| formula | symmetry | method | result |
|---|---|---|---|
| orthorhombic Fe₂Hf₃Si₃ | Cmcm | DFT (r2SCAN) | elastic constant (C44) 93.8 GPa; elastic constant (C55) 115 GPa; elastic constant (C66) 134 GPa |
| tetragonal AuNa₂ | I4/mcm | DFT (r2SCAN) | field gradient Vzz (Na) -1.38 ×10²¹ V/m²; field gradient's asymmetry (Na) 0.10; quadrupole coupling size (Na) 3.48 MHz; highest NQR line (Na) 1.74 MHz |
| calcium metagermanate perovskite | Pnma | hybrid DFT (HSE06) | computed band gap 3.89 eV |
| Mg2I3Br | C2/m | hybrid DFT (HSE06) | computed least direct gap 4.53 eV; computed band gap with spin-orbit coupling 4.11 eV; computed least direct gap with spin-orbit coupling 4.27 eV |